Computed values

At the PBEsol on r²SCAN geometries level, an added La atom in a-Y₂O₃ (in charge state +3, mean value across supercells) (remark: not checked against measurements; a learned potential made the glass; may be too low, as a lower state was found; a lower path may be missing) shows a barrier to migrate 10 Å from its lowest site of 4.47 eV. According to r²SCAN+rVV10 on r²SCAN geometries, an extra Ni atom in organosilicate glass (SiCOH) with one methyl group to three Si (charge +1, mean over cells) (remark: not checked against measurements; the glass is a bond-switching model; an electronic state is unsure; a saddle is unconfirmed; a lower path may be missing) has a barrier to migrate 10 Å from its lowest site of 0.88 eV. At the PBEsol on r²SCAN geometries level, an extra Sr atom in methyl-doped organosilicate glass (SiCOH) at one CH3 to three Si (in charge state +2, mean value across supercells) (remark: not checked against measurements; the glass is a bond-switching model) shows a barrier to migrate 10 Å from its lowest site of 1.12 eV. According to r2SCAN, an extra Y atom in amorphous ZrO2 (charge +3, mean over cells) (remark: not checked against measurements; a learned potential made the glass; a lower path may be missing) has a barrier to migrate 10 Å from its lowest site of 4.62 eV. At the HSE06 on r²SCAN geometries level, an added Ti atom in a-AlN (in charge state +1, mean value across supercells) (remark: not checked against measurements; a learned potential made the glass; charge or spin leaves the guest in some cells; an electronic state is unsure; a lower path may be missing) shows a barrier to migrate 10 Å from its lowest site of 3.69 eV. At the DD-PBE0 on r²SCAN geometries level, an added Ni atom in a-MgSiO₃ (in charge state 0, mean value across supercells) (remark: not checked against measurements; a learned potential made the glass; an electronic state is unsure) shows a barrier to migrate 10 Å from its lowest site of 1.33 eV. At the DD-PBE0 on r²SCAN geometries level, an extra Ti atom in organosilicate low-k glass (SiCOH) with one methyl group bonded to each Si (in charge state +1, mean value across supercells) (remark: not checked against measurements; the glass is a bond-switching model; a saddle is unconfirmed; an electronic state is unsure; a lower path may be missing) shows a barrier to migrate 10 Å from its lowest site of 2.02 eV. According to HSE06 on r²SCAN geometries, an added Ir atom in a-SiBCN (8% H) (in charge state 0, mean value across supercells) (remark: not checked against measurements; the glass is a bond-switching model; the guest binds to a flaw of the glass in some cells; charge or spin leaves the guest in some cells; may be too low, as a lower state was found; a lower path may be missing) has a barrier to migrate 10 Å from its lowest site of 5.08 eV. According to r2SCAN, an extra Sr atom in amorphous SiBCN with 8% H (charge 0, mean over cells) (remark: not checked against measurements; the glass is a bond-switching model; the guest binds to a flaw of the glass in some cells) has a barrier to migrate 10 Å from its lowest site of 2.54 eV. At the r²SCAN+rVV10 on r²SCAN geometries level, Ti dissolved interstitially in amorphous silicon nitride SiN:H with 20% H (in charge state +1, mean value across supercells) (remark: not checked against measurements; the glass is a bond-switching model; charge or spin leaves the guest in some cells; a lower path may be missing) shows a barrier to migrate 10 Å from its lowest site of 3.46 eV. At the DD-PBE0 on r²SCAN geometries level, an added Rh atom in a-Sc₂O₃ (in charge state +1, mean value across supercells) (remark: not checked against measurements; a learned potential made the glass; the glass settles at the lowest site, which raises the barrier) shows a barrier to migrate 10 Å from its lowest site of 2.66 eV. According to DD-PBE0 on r²SCAN geometries, an added Mo atom in a-SrTiO₃ (in charge state 0, mean value across supercells) (remark: not checked against measurements; a learned potential made the glass; a saddle is unconfirmed; an electronic state is unsure) has a barrier to migrate 10 Å from its lowest site of 4.00 eV. At the HSE06 on r²SCAN geometries level, an extra Ir atom in hydrogenated amorphous silicon carbonitride (SiCN:H) with 21% H (charge +1, mean over cells) (remark: not checked against measurements; the glass is a bond-switching model; a saddle is unconfirmed; the guest binds to a flaw of the glass in some cells; a lower path may be missing) shows a barrier to migrate 10 Å from its lowest site of 5.98 eV. At the DD-PBE0 on r²SCAN geometries level, an extra Rh atom in borosilicate glass with four B to 15 Si (in charge state 0, mean value across supercells) (remark: not checked against measurements; the glass is a bond-switching model) shows a barrier to migrate 10 Å from its lowest site of 0.79 eV. At the HSE06 on r²SCAN geometries level, an extra Ba atom in amorphous La2O3 (charge +2, mean over cells) (remark: not checked against measurements; a learned potential made the glass; the glass settles at the lowest site, which raises the barrier; a lower path may be missing) shows a barrier to migrate 10 Å from its lowest site of 4.33 eV. According to r²SCAN+rVV10 on r²SCAN geometries, a single Y interstitial in amorphous SiOₓ, x = 1.5 (in charge state +1, mean value across supercells) (remark: not checked against measurements; the glass is a bond-switching model; charge or spin leaves the guest in some cells; a lower path may be missing; the glass settles at the lowest site, which raises the barrier) has a barrier to migrate 10 Å from its lowest site of 2.31 eV. At the HSE06 on r²SCAN geometries level, an added Ni atom in a-Ta₃N₅ (in charge state 0, mean value across supercells) (remark: not checked against measurements; a learned potential made the glass; charge or spin leaves the guest in some cells; an electronic state is unsure) shows a barrier to migrate 10 Å from its lowest site of 1.69 eV. At the HSE06 on r²SCAN geometries level, an added Mo atom in a-La₂Si₂O₇ (in charge state +4, mean value across supercells) (remark: not checked against measurements; a learned potential made the glass; a saddle is unconfirmed; a lower path may be missing) shows a barrier to migrate 10 Å from its lowest site of 6.08 eV.